First-principles data

crystal & space group & case & lab value & functional & remark & result \\
\hline
tetragonal CdZnSi$_{2}$As$_{4}$ & I-4 & - & - & DFT-LDA & - & CBM effective mass 0.05 m_e \\
monoclinic Rb$_{2}$TeBrCl$_{3}$I$_{2}$ & Cm & - & - & r2SCAN meta-GGA & - & incompressibility 10 GPa \\
orthorhombic CuInHfSe$_{4}$ & Imma & neutral selenium vacancy (VSe) (next to 1 Cu, 1 Hf and 2 In), 28-site supercell & - & HSE06 hybrid DFT & - & computed widest DOS gap near the Fermi level E$_{F}$ 0.372 eV; computed energy of the lowest unoccupied state relative to the highest occupied state 0.372 eV \\
monoclinic Sr$_{4}$P$_{2}$ClBr & P2/m & - & - & DFT (PBEsol) & - & incompressibility 33 GPa \\
(010)-oriented monoclinic Cu$_{2}$Ni$_{3}$Sn$_{2}$ surface & Cm & 9.7 Å thin film & - & DFT (PBEsol) & - & computed E$_{gap}$ 0.00 eV \\
Ti6Fe2CoIr3 & I4mm & - & - & r2SCAN meta-GGA & - & volume per atom 14.1 A^3/atom \\
Sc2TiRh5B2 & P4/mbm & - & a = 9.297, c = 3.089 Å (298 K) & r2SCAN meta-GGA & - & a 9.268 Å; c lattice constant 3.117 Å \\
trigonal Mo$_{2}$SnS$_{6}$ & P3m1 & neutral sulfur vacancy (VS) (site 4 of 6), 36-site supercell & - & r2SCAN+rVV10 & - & average nearest-neighbor outward relaxation at the defect site -0.001 Å; maximum change in position of a host atom 0.108 Å \\
rhombohedral BaTi$_{4}$S$_{8}$ & R-3m & neutral oxygen interstitial (O$_{\mathrm{i}}$), pure-element reservoirs, 26-atom supercell & - & HSE06 hybrid DFT & doubtful: it includes the strain energy of another functional's geometry & E$_{form}$ -0.66 eV \\
MnCuGa & - & slab model of the (11-20) surface, roughly 8 angstroms thick & - & DFT (PBEsol) & - & net spin moment 1.05 μB/atom \\
trigonal Zr$_{2}$Sn$_{3}$S$_{5}$Se$_{5}$ & P3m1 & phosphorus-on-sulfur substitution (PS) (site 3 of 5), 1 of 15 replaced & - & rVV10 & - & substitution energy E$_{sub}$ 2.46 eV \\
(100)-oriented monoclinic ordered Mg$_{0.4}$Cd$_{0.6}$Te surface & C2 & 20.4 Å thin film & - & TM & - & EA 4.14 eV \\
rhombohedral Bi$_{3}$Se$_{4}$ & R-3m & - & - & DFT-LDA & - & density of states N(E) averaged over approximately E$_{F}$ ± 0.4 eV 0.365 states/eV per atom \\
Sc6Al2N & Fm-3m & - & - & PET-OMAD-S (machine-learned potential) & - & incompressibility 78 GPa \\
(110)-oriented tetragonal ZrW$_{2}$MoN$_{2}$ surface & P4mm & 4.3 Å thin film & - & DFT (PBEsol) & doubtful & density of states N(E) averaged over approximately E$_{F}$ ± 0.2 eV 0.889 states/eV per atom \\
tetragonal TiTaCu$_{2}$Ge$_{4}$ & P4mm & neutral tantalum on the copper site (TaCu), pure-element reservoirs, 32-atom supercell & - & r2SCAN+D3(BJ)-ATM+SOC & - & E$_{form}$ 1.45 eV \\